crystal, case, theory, remark, result
"a-SnO₂–Al₂O₃–ZnO (61.4 mol% SnO₂, 13.6 mol% Al₂O₃, 25 mol% ZnO)", -, r2SCAN+rVV10, a learned potential made the glass; this method failed its lab check; its conductivities tend to be low, κ_AF(300 K) 0.817 W m⁻¹ K⁻¹; heat diffusivity at room temperature 0.323 mm²/s
amorphous La2Si2O7, "P on La's site, mean over sites", HSE06 hybrid DFT, this method failed its lab check; a learned potential made the glass, double donor level (2+/+) above E_v 4.33 eV; double donor level (2+/+) below E_c 1.50 eV; donor level (+/0) above E_v 1.98 eV; donor level (+/0) below E_c 3.85 eV; acceptor level (0/−) above E_v 4.71 eV; acceptor level (0/−) below E_c 1.13 eV